crystal & space group & system & method & result \\
\hline
CrPd6Zn & Pmmm & Hg substituting for Zn, 1 in 4 & PBEsol & density of states within about 0.4 eV of the Fermi level 0.997 states/eV per atom; net spin moment of the cell 0.000 μB; largest spin moment on one atom 2.755 μB \\
Cr2GaC MAX phase & P63/mmc & Be substituting for Ga, 1 in 8 & HSE06 & density of states within about 0.4 eV of the Fermi level 0.314 states/eV per atom \\
WAl$_5$ & P6$_3$22 & substitutional Zn impurity at the Al site ($\mathrm{Zn_{Al}}$) (site 1 of 3), site fraction 1/40 & SG4 & density of states within about 0.4 eV of the Fermi level 0.184 states/eV per atom \\
CaPd$_4$Ga$_6$ & P-6m2 & substitutional Au impurity at the Pd site ($\mathrm{Au_{Pd}}$) (9-fold site), site fraction 1/12 & r2SCAN-L & density of states within about 0.4 eV of the Fermi level 0.346 states/eV per atom \\